Calculated properties

hexagonal Li$_{2}$ZrAlB$_{8}$ in P6/mmm by r²SCAN → magnetization M 0.00 μB per atom